First-principles data

- ordered In$_{2}$Sb$_{0.5}$As$_{2.5}$ in Imm2, at the lattice parameters of In$_{4}$GaAs$_{5}$: SevenNet-l3i5 (machine-learned potential) (remark: without LO-TO splitting) highest optical phonon frequency at Γ 224 cm-1
- Cd$_{3}$Cu in Pmm2: PET-OMAD-S (machine-learned potential) B$_{0}$ 84 GPa